DFT-r2SCAN predicts that shear displacement of 1/2[11̄0] across the (111) slip plane in cadmium sulfide (No. 216) (slip between the closely spaced atomic planes (glide set)) (remark: not checked against measurements) has an unstable stacking-fault energy, relaxed only along the normal of 2148 mJ/m², a normalised shear displacement at the peak of the γ-line, out-of-plane relaxation only of 0.5 and a peak restoring shear stress from the GSFE curve, normal-only relaxation of 18.83 GPa. DFT-PBEsol gives a two-dimensional CuInP₂S₆ monolayer of the CuInP₂S₆ type (with -2% strain applied biaxially, polarization flipped uniformly at constant lattice parameters) (remark: not checked against measurements) a switching barrier of 163.53 meV per 10-atom cell. LC-ωPBE-D3(BJ)/SMD//B3LYP-D4 gives Si-Ge bond oxidation in SiGe (modeled as a SiH(GeH₃)F-GeH₃ cluster) by peracetic acid (PAA) in aqueous solution (reactants plus 3 explicit H2O, etchant conc. 1 M, multistep oxidative route) (remark: this method missed its lab check; the change with temperature is unreliable; ωB97M-V's barriers for Ge and SiGe are far above those from measured etch rates) a lg(k/s⁻¹) per bond from Eyring theory at 80 °C and c(etchant) = 1 mol/L of -2.7. detailed balance with unit sticking on rev-vdW-DF2 gives the RhCl(CO)₂/Rh(211) adsorption system (remark: this method missed its lab check on binding energies; some starts fell apart, so it may be short-lived) a desorption rate constant at 200 °C, log10(k/s⁻¹) of -28.6, a desorption rate constant at 300 °C, log10(k/s⁻¹) of -20.6 and a desorption rate constant at 400 °C, log10(k/s⁻¹) of -15.0. HSE06 on r2SCAN geometries predicts that an O atom (bonded to 2 In and 2 Zn; 2.73 Å from the defect) at interstitial H (charge -1; as H on metal; nearest metals Zn at 1.7 Å, In at 1.8 Å, Zn at 2.7 Å, Zn at 2.8 Å and Zn at 2.8 Å) in amorphous In-Zn mixed oxide with a molar In-to-Zn ratio of 1:1 (remark: such values missed their lab check; a learned potential made the glass; usually not the lowest form at this charge) has a NQCC C_Q for ¹⁷O of 2.89 MHz. RPBE//rev-vdW-DF2 predicts that Al(CH₃CH(CH₂)CH₃)F₂/Al₃Ta(110) (Al-terminated) (remark: the same calculation in rev-vdW-DF2 missed its lab check on binding energies) has a harmonic ΔG_ads at 200 °C, 10 Pa of 0.11 eV, a harmonic ΔG_ads at 300 °C, 10 Pa of 0.40 eV and a harmonic ΔG_ads at 400 °C, 10 Pa of 0.68 eV. DFT-r2SCAN gives an O atom (bonded to 2 In, 1 Ga and 1 Zn; 3.62 Å from the defect) at interstitial H (charge +1; as a hydroxyl; nearest metals Zn at 2.5 Å, Zn at 2.6 Å, In at 2.6 Å, In at 2.6 Å and In at 2.8 Å) in amorphous indium gallium zinc oxide with an atomic ratio of In:Ga:Zn = 5:1:6 (remark: such values missed their lab check; a learned potential made the glass; the sign means little, as η is near 1) a NQCC C_Q for ¹⁷O of -2.30 MHz and an asymmetry parameter of the nuclear quadrupole interaction of 0.91. LAK on r2SCAN geometries predicts that an O atom (bonded to 1 In and 2 Ga at 1.83 to 2.32 Å) in amorphous indium gallium zinc oxide with an atomic ratio of In:Ga:Zn = 1:2:1 (no defects, quench #4) (remark: such values missed their lab check; a learned potential made the glass) has a NQCC C_Q for ¹⁷O of 6.00 MHz.